Simulation summary

ωB97M-V/SMD//B3LYP-D4 predicts that the aqueous oxidation of the Ge-Si bond of GeH(SiH3)(OH)-SiH3 (a cluster model of SiGe) by H2O2 with F⁻ (3 further explicit waters, etchant at 1 mol/L, its parts already together, multistep oxidation) (remark: this method missed its lab check) has a Gibbs energy of the reactant complex relative to the separated reactants (25 °C) of 8.3 kJ/mol, a Gibbs energy of the first transition state relative to the separated reactants (Si-O forms and H transfer, 25 °C) of 73.3 kJ/mol, a Gibbs energy of the first intermediate relative to the separated reactants (with the bond whole, 25 °C) of 58.8 kJ/mol, a Gibbs energy of the second transition state relative to the separated reactants (2 H transfers, 25 °C) of 80.4 kJ/mol, a Gibbs energy of the second intermediate relative to the separated reactants (with the bond whole, 25 °C) of 59.1 kJ/mol and a Gibbs energy of the third transition state relative to the separated reactants (Ge-O forms, Ge-Si breaks, O-O breaks and 2 H transfers, 25 °C) of 90.1 kJ/mol.
DLPNO-CCSD(T)/CBS//B3LYP-D4 plus ωB97M-V/SMD solvation predicts that Si–Si bond rupture on H₂O attack in aqueous medium (silicon represented by the cluster Si(SiH$_3$)(OH)$_2$–SiH$_3$) (no extra explicit waters, [etchant] = 1 mol/L, direct path with no adduct formed) (remark: this method missed its lab check) has a Gibbs energy of the reactant complex relative to the separated reactants (25 °C) of 6.9 kJ/mol, a Gibbs energy of the transition state relative to the separated reactants (Si-O forms, Si-Si breaks and H transfer, 25 °C) of 148.3 kJ/mol and a Gibbs energy of the product complex relative to the separated reactants (25 °C) of -95.0 kJ/mol.
PBE0-D3(BJ)/SMD//B3LYP-D4 predicts that the aqueous cleavage of the Si-O bond of SiF3-OSiH3 (a cluster model of SiO2) by OH⁻ (2 further explicit waters, etchant at 1 mol/L, associative path) (remark: this method missed its lab check) has a Gibbs energy of the reactant complex relative to the separated reactants (25 °C) of 33.4 kJ/mol, a Gibbs energy of the first intermediate relative to the separated reactants (adduct, 25 °C) of -80.6 kJ/mol, a Gibbs energy of the second transition state relative to the separated reactants (Si-O forms, 25 °C) of -45.8 kJ/mol, a Gibbs energy of the second intermediate relative to the separated reactants (adduct, 25 °C) of -45.0 kJ/mol, a Gibbs energy of the third transition state relative to the separated reactants (Si-O breaks and 2 H transfers, 25 °C) of -11.5 kJ/mol and a Gibbs energy of the product complex relative to the separated reactants (25 °C) of -79.4 kJ/mol.
r²SCAN-D4/SMD//B3LYP-D4 gives oxidation of the Si-Si bond of SiH(OH)$_2$-SiH$_3$ (Si cluster model) by H$_2$O$_2$(aq) with F⁻(aq) (nonconcerted oxidation, 3 additional explicit H₂O, 1 M preformed etchant complex) (remark: this method missed its lab check) a Gibbs energy of the reactant complex relative to the separated reactants (25 °C) of -6.4 kJ/mol, a Gibbs energy of the first transition state relative to the separated reactants (Si-O forms and H transfer, 25 °C) of 47.2 kJ/mol, a Gibbs energy of the intermediate relative to the separated reactants (adduct, 25 °C) of 43.1 kJ/mol, a Gibbs energy of the second transition state relative to the separated reactants (Si-O forms, Si-Si breaks, O-O breaks and 2 H transfers, 25 °C) of 23.8 kJ/mol and a Gibbs energy of the product complex relative to the separated reactants (25 °C) of -539.5 kJ/mol.
ωB97M-V/SMD//B3LYP-D4 gives the aqueous cleavage of the Si-O bond of Si-OH at a corner of the cube Si8O12, whose other corners bear H (a cluster model of SiO2) by OH⁻ (explicit solvation by 3 further H2O, 1 mol dm⁻³ etchant, by an associative mechanism) (remark: this method missed its lab check) a Gibbs energy of the reactant complex relative to the separated reactants (25 °C) of -19.2 kJ/mol, a Gibbs energy of the first transition state relative to the separated reactants (Si-O forms and H transfer, 25 °C) of 46.1 kJ/mol, a Gibbs energy of the intermediate relative to the separated reactants (adduct, 25 °C) of 5.5 kJ/mol, a Gibbs energy of the second transition state relative to the separated reactants (Si-O breaks and H transfer, 25 °C) of 45.7 kJ/mol and a Gibbs energy of the product complex relative to the separated reactants (25 °C) of -19.0 kJ/mol.
ωB97M-V/C-PCM//B3LYP-D4 predicts that the aqueous oxidation of the Si-Si bond of Si(OH)F-Si on an edge of a ten-atom cage cut from silicon and capped with H, as on a (100) face (a cluster model of silicon) by H2O2 with HCl (3 further explicit waters, etchant at 1 mol/L, its parts already together, multistep oxidation) (remark: this method missed its lab check) has a Gibbs energy of the reactant complex relative to the separated reactants (25 °C) of 14.4 kJ/mol, a Gibbs energy of the intermediate relative to the separated reactants (adduct, 25 °C) of 53.7 kJ/mol, a Gibbs energy of the second transition state relative to the separated reactants (Si-O forms, Si-Si breaks, O-O breaks and 2 H transfers, 25 °C) of 68.5 kJ/mol and a Gibbs energy of the product complex relative to the separated reactants (25 °C) of -518.7 kJ/mol.
ωB97M-V/SMD//B3LYP-D4 predicts that the aqueous MoO$_2$(OH)-OMoO$_2$OH + F⁻ reaction (Mo–O cleavage, MoO$_3$ cluster model) (4 additional explicit waters, etchant concentration 1 mol/L, via initial coordination of the entering group to the metal) (remark: this method missed its lab check; includes the metal's uptake of water; the metal may hold too few waters; forms with a further bridge, which can be much lower, were left out) has a Gibbs energy of the reactant complex relative to the separated reactants (25 °C) of -29.4 kJ/mol, a Gibbs energy of the first transition state relative to the separated reactants (Mo-F forms and H transfer, 25 °C) of -16.0 kJ/mol, a Gibbs energy of the intermediate relative to the separated reactants (with the bond whole and a new group other than water on the metal, 25 °C) of -52.5 kJ/mol, a Gibbs energy of the second transition state relative to the separated reactants (Mo-O breaks and H transfer, 25 °C) of -11.2 kJ/mol and a Gibbs energy of the product complex relative to the separated reactants (25 °C) of -34.8 kJ/mol.
r²SCAN-D4/SMD//B3LYP-D4 gives the combined attack of HF and H$_3$O⁺ on a Si(OH)$_3$-N(CH$_3$)SiH$_3$ cluster representing SiCN with Si–N bond rupture in aqueous medium (explicit solvation by 3 extra waters, 1 molar etchant in preassociated form, associative channel) (remark: this method missed its lab check) a Gibbs energy of the reactant complex relative to the separated reactants (25 °C) of 3.7 kJ/mol, a Gibbs energy of the first transition state relative to the separated reactants (Si-F forms and H transfer, 25 °C) of 14.3 kJ/mol, a Gibbs energy of the intermediate relative to the separated reactants (adduct, 25 °C) of -28.5 kJ/mol, a Gibbs energy of the second transition state relative to the separated reactants (Si-N breaks, 25 °C) of -7.3 kJ/mol and a Gibbs energy of the product complex relative to the separated reactants (25 °C) of -80.1 kJ/mol.
ωB97M-V/C-PCM//B3LYP-D4 predicts that the aqueous cleavage of the Si-H bond of Si(CH3)3-H (a cluster model of hydrogen-rich SiC or SiCO) by F⁻ (explicit solvation by 3 further H2O, 1 mol dm⁻³ etchant, by an associative mechanism) (remark: this method missed its lab check) has a Gibbs energy of the reactant complex relative to the separated reactants (25 °C) of 38.5 kJ/mol, a Gibbs energy of the first transition state relative to the separated reactants (Si-F forms, 25 °C) of 100.2 kJ/mol, a Gibbs energy of the first intermediate relative to the separated reactants (adduct, 25 °C) of 94.7 kJ/mol, a Gibbs energy of the second transition state relative to the separated reactants (Si-H breaks, 25 °C) of 104.3 kJ/mol, a Gibbs energy of the second intermediate relative to the separated reactants (with the bond broken and a new group on the center, 25 °C) of 82.3 kJ/mol and a Gibbs energy of the third transition state relative to the separated reactants (H transfer, 25 °C) of 87.4 kJ/mol.
ωB97M-V/C-PCM//B3LYP-D4 gives H$_3$PO$_4$ attack on cluster-modeled low-k organosilicate (Si(CH$_3$)(OH)$_2$-OSiH$_3$) in water with Si-O bond rupture (explicit solvation by 4 further H2O, 1 mol dm⁻³ etchant, by an associative mechanism) (remark: this method missed its lab check) a Gibbs energy of the reactant complex relative to the separated reactants (25 °C) of 17.2 kJ/mol, a Gibbs energy of the first transition state relative to the separated reactants (Si-O forms, 25 °C) of 80.8 kJ/mol, a Gibbs energy of the intermediate relative to the separated reactants (adduct, 25 °C) of 74.2 kJ/mol, a Gibbs energy of the second transition state relative to the separated reactants (Si-O breaks and H transfer, 25 °C) of 84.6 kJ/mol and a Gibbs energy of the product complex relative to the separated reactants (25 °C) of 24.3 kJ/mol.
LC-ωPBE-D3(BJ)/SMD//B3LYP-D4 predicts that the breaking of the B–O bond in the [BF$_3$-OSiH$_3$]⁻ cluster model of borosilicate glass by aqueous OH⁻ (direct mechanism with no adduct intermediate, 3 additional explicit waters, etchant concentration 1 mol/L) (remark: this method missed its lab check; continuum solvation is poor at so high a charge) has a Gibbs energy of the reactant complex relative to the separated reactants (25 °C) of 39.5 kJ/mol, a Gibbs energy of the transition state relative to the separated reactants (B-O forms, B-O breaks and H transfer, 25 °C) of 210.3 kJ/mol and a Gibbs energy of the product complex relative to the separated reactants (25 °C) of 10.6 kJ/mol.
ωB97M-V/C-PCM//B3LYP-D4 predicts that the aqueous WO$_2$(OH)-OWO$_2$OH + F⁻ reaction (W–O cleavage, WO$_3$ cluster model) (6 additional explicit waters, etchant concentration 1 mol/L, via initial coordination of the entering group to the metal) (remark: this method missed its lab check; includes the metal's uptake of water; the metal may hold too few waters; forms with a further bridge, which can be much lower, were left out) has a Gibbs energy of the reactant complex relative to the separated reactants (25 °C) of -126.7 kJ/mol, a Gibbs energy of the first transition state relative to the separated reactants (W-F forms, 25 °C) of -100.7 kJ/mol, a Gibbs energy of the intermediate relative to the separated reactants (with the bond whole and a new group other than water on the metal, 25 °C) of -153.5 kJ/mol, a Gibbs energy of the second transition state relative to the separated reactants (W-O breaks, 25 °C) of -112.4 kJ/mol and a Gibbs energy of the product complex relative to the separated reactants (25 °C) of -111.4 kJ/mol.
LC-ωPBE-D3(BJ)/SMD//B3LYP-D4 gives the cleavage of the Si–O bond by H$_3$PO$_4$ in water for the SiF$_3$-OSi(OH)$_3$ cluster model of SiO$_2$ (explicit solvation by 2 further H2O, 1 mol dm⁻³ etchant, by an associative mechanism) (remark: this method missed its lab check) a Gibbs energy of the reactant complex relative to the separated reactants (25 °C) of 10.6 kJ/mol, a Gibbs energy of the first transition state relative to the separated reactants (Si-O forms, 25 °C) of 14.4 kJ/mol, a Gibbs energy of the first intermediate relative to the separated reactants (adduct, 25 °C) of -4.3 kJ/mol, a Gibbs energy of the second transition state relative to the separated reactants (Si-O forms, 25 °C) of 24.2 kJ/mol, a Gibbs energy of the second intermediate relative to the separated reactants (adduct, 25 °C) of 11.3 kJ/mol and a Gibbs energy of the third transition state relative to the separated reactants (2 H transfers, 25 °C) of 41.6 kJ/mol.
PBE0-D3(BJ)/SMD//B3LYP-D4 predicts that the Ge-H bond cleavage of cluster GeH$_2$(SiH$_3$)-H (SiGe model) by acid hydrolysis, H$_3$O⁺(aq) (direct mechanism with no adduct intermediate, 3 additional explicit waters, etchant concentration 1 mol/L) (remark: this method missed its lab check) has a Gibbs energy of the reactant complex relative to the separated reactants (25 °C) of 31.1 kJ/mol, a Gibbs energy of the transition state relative to the separated reactants (Ge-O forms, Ge-H breaks and 2 H transfers, 25 °C) of 143.4 kJ/mol and a Gibbs energy of the product complex relative to the separated reactants (25 °C) of 35.0 kJ/mol.
ωB97M-V/SMD//B3LYP-D4 predicts that the breaking of the Si-N bond by F⁻(aq) in silicon nitride modeled as the cluster SiF$_3$-N(SiH$_3$)$_2$ (explicit solvation by 4 further H2O, 1 mol dm⁻³ etchant, by an associative mechanism) (remark: this method missed its lab check) has a Gibbs energy of the reactant complex relative to the separated reactants (25 °C) of 30.5 kJ/mol, a Gibbs energy of the first intermediate relative to the separated reactants (adduct, 25 °C) of -33.9 kJ/mol, a Gibbs energy of the second transition state relative to the separated reactants (Si-O forms, 25 °C) of -12.7 kJ/mol, a Gibbs energy of the second intermediate relative to the separated reactants (adduct, 25 °C) of -25.8 kJ/mol, a Gibbs energy of the third transition state relative to the separated reactants (3 H transfers, 25 °C) of 20.9 kJ/mol and a Gibbs energy of the third intermediate relative to the separated reactants (adduct, 25 °C) of -39.5 kJ/mol.
LC-ωPBE-D3(BJ)/SMD//B3LYP-D4 gives Ge–Ge bond scission by HF$_2$⁻ in water for the germanium model cluster Ge(GeH$_3$)(OH)F–GeH$_3$ (explicit solvation by 3 further H2O, 1 mol dm⁻³ etchant, by an associative mechanism) (remark: this method missed its lab check) a Gibbs energy of the reactant complex relative to the separated reactants (25 °C) of 20.1 kJ/mol, a Gibbs energy of the first intermediate relative to the separated reactants (adduct, 25 °C) of 25.3 kJ/mol, a Gibbs energy of the second intermediate relative to the separated reactants (with the bond broken and a new group on the center, 25 °C) of 135.7 kJ/mol, a Gibbs energy of the third transition state relative to the separated reactants (H transfer, 25 °C) of 138.2 kJ/mol and a Gibbs energy of the product complex relative to the separated reactants (25 °C) of 1.2 kJ/mol.